First-principles data

crystal & symmetry & system & functional & remark & result \\
\hline
tetragonal Ga$_4$SiSb$_2$Se & #121 & - & HSE06 hybrid DFT & - & calculated direct gap E$_g$^dir 0.94 eV \\
hexagonal Nb$_2$Ba$_4$O$_9$ & #189 & (11$\bar{2}$2) surface plane & r2SCAN meta-GGA & may be polar & surface energy 0.71 J/m2 \\
monoclinic Zn$_2$As$_2$O$_7$ & #12 & - & r2SCAN meta-GGA & - & mass per unit volume 4.99 g/cc; energy above the convex hull of competing phases 10 meV per atom; cohesive energy per atom 4.07 eV per atom \\
tetragonal InCoSc$_2$ & #123 & - & r2SCAN meta-GGA & - & bulk modulus B$_0$ 85 GPa \\
orthorhombic SrGeSe$_2$ & #26 & - & perturbation theory (r2SCAN) & - & optical dielectric constant (AMSET input) 9.7 \\
rhombohedral W$_{13}$Ti$_3$ & #166 & (11$\bar{2}$3) surface plane & r2SCAN meta-GGA & - & surface energy 3.47 J/m2 \\
NaSc3(H2PO3)6(HPO3)2 & No. 2 & - & BSE on r2SCAN & - & linear dichroism at the P 1s absorption edge 0.65 Mb; energy of the first P K-edge peak below the conduction band minimum (BSE) 1.1 eV \\
monoclinic In$_2$Cd$_3$S$_6$ & #8 & (1 3 $\bar{3}$) surface plane & r2SCAN+rVV10 & - & surface energy 0.62 J/m2 \\
rhombohedral BiPrSe$_2$ & #166 & - & Meep, on r2SCAN+rVV10 & - & ER of the wire-grid polarizer (WGP) at 248 nm 21.0 dB; TM transmittance of the wire-grid polarizer at 248 nm 46 % \\
orthorhombic PtCa$_2$O$_4$ & #55 & (0 1 0) surface plane & r2SCAN meta-GGA & - & surface energy 1.49 J/m2 \\
tetragonal TcCr$_8$ & #139 & - & r2SCAN meta-GGA & - & mass per unit volume 7.34 g/cc; energy above the convex hull of competing phases 36 meV per atom; cohesive energy per atom 3.76 eV per atom; Fermi-level density of states 0.31 per eV per atom \\
orthorhombic BaCl$_2$O$_6$ & #43 & - & r2SCANh & - & static dielectric constant κ 6.4 \\
orthorhombic CrHoO$_3$ & #62 & - & r2SCAN meta-GGA & - & bulk modulus B$_0$ 214 GPa \\
monoclinic MoGdO$_4$Cl & #12 & - & r2SCAN+U & - & mass per unit volume 4.70 g/cc; energy above the convex hull of competing phases -27 meV per atom \\
orthorhombic PtGe$_2$ & #58 & - & the bands' velocities (r2SCAN, with PBEsol's spin-orbit correction) & - & plasma frequency ω$_p$ (r²SCAN, with any spin-orbit correction) 3.95 eV \\
monoclinic Ga$_2$SrSb$_2$ & #10 & - & r2SCAN meta-GGA & - & net magnetization 0.00 μB/atom \\
orthorhombic RuTaB & #51 & - & Meep, on r2SCAN & - & ER of the wire-grid polarizer (WGP) at 365 nm 44.3 dB; TM transmittance of the wire-grid polarizer at 365 nm 62 % \\
In(SeO3)(OH) & P-1 & (01-1) surface & r2SCAN meta-GGA & - & surface energy 0.38 J/m2 \\
AlAsO3 & R-3 & - & r2SCAN0 & - & formation energy from the elements -2.34 eV per atom \\
monoclinic GaTe & C2/m & - & r2SCAN+rVV10 & - & largest eigenvalue of κ$_{lat}$ (r2SCAN, phonon BTE, T = 300 K) 10.20 W/m·K \\
BiSc2O2 & I4/mmm & (001) surface & r2SCAN meta-GGA & - & surface energy 0.81 J/m2 \\
CsSrP & P4/nmm & - & HSE06 with spin-orbit coupling where it matters, averaged at 300 K & - & average effective mass of holes with the HSE06 hybrid functional 1.09 m₀ \\
orthorhombic Ni$_3$Ta$_2$S$_8$ & #55 & - & AMSET without the carriers' screening of phonons (r2SCAN's bands fitted to HSE06's, with spin-orbit coupling) & - & μ$_h$ (AMSET, 300 K) 47 cm²/Vs; peak thermoelectric power factor (PF) for holes calculated with AMSET at 300 K 15.0 μW/(cm K²); S (AMSET, p = 10¹⁹ cm⁻³, T = 300 K) 426 μV K⁻¹; ZT_max (p-type, T = 300 K, κ$_{ph}$ assumed) 0.39; AMSET hole mobility along the second-best axis at 300 K 48 cm²/Vs; inverse hole lifetime due to polar phonons in the impurity-free crystal at 300 K 22.2 per ps \\
trigonal AlSiCN & #156 & - & r2SCAN, of the electrons alone, at long wavelengths & - & linear birefringence 0.005; refr. index 2.314 \\